{"formula": "Ag2Ga2Se3S", "sg": "C2", "xc": "r2SCANh", "theoretical minimum vertical gap between the valence and conduction bands [eV]": 1.69, "ρ_calc [g/cm3]": 5.43, "energy relative to competing phases [meV atom⁻¹]": 2}
{"formula": "LiInSe2", "sg": "Pna2_1", "measured": "band gap 2.85 eV, band gap 2.86 eV, density 4.47 g/cm³ (orthorhombic)", "xc": "HSE06", "theoretical minimum vertical gap between the valence and conduction bands [eV]": 2.63, "theoretical band gap with SOC [eV]": 2.50, "ρ_calc [g/cm3]": 4.39, "energy relative to competing phases [meV atom⁻¹]": -83}
{"formula": "BeCdSn2P4", "sg": "I-4", "xc": "HSE06", "theoretical minimum vertical gap between the valence and conduction bands [eV]": 1.62, "theoretical band gap with SOC [eV]": 1.58}
{"formula": "Tm2OS2", "sg": "P2_1/c", "xc": "HSE06", "remark": "4f levels left out", "theoretical minimum vertical gap between the valence and conduction bands [eV]": 3.76}
{"formula": "MgHg3Se4", "sg": "P-43m", "xc": "HSE06", "theoretical minimum vertical gap between the valence and conduction bands [eV]": 0.72, "theoretical band gap with SOC [eV]": 0.60, "ρ_calc [g/cm3]": 6.83, "energy relative to competing phases [meV atom⁻¹]": 10}
{"formula": "SiAsN3", "sg": "P21", "xc": "HSE06", "theoretical minimum vertical gap between the valence and conduction bands [eV]": 5.01, "theoretical band gap with SOC [eV]": 4.82}
{"formula": "PbB4O7", "sg": "Pmn21", "measured": "density 5.85 g/cm³", "xc": "HSE06", "theoretical minimum vertical gap between the valence and conduction bands [eV]": 6.29, "theoretical band gap with SOC [eV]": 5.06, "ρ_calc [g/cm3]": 5.86, "energy relative to competing phases [meV atom⁻¹]": -35}
{"formula": "RbKTe2", "sg": "Pmc21", "xc": "HSEsol", "theoretical minimum vertical gap between the valence and conduction bands [eV]": 1.66, "theoretical band gap with SOC [eV]": 1.49, "ρ_calc [g/cm3]": 4.31, "energy relative to competing phases [meV atom⁻¹]": 15}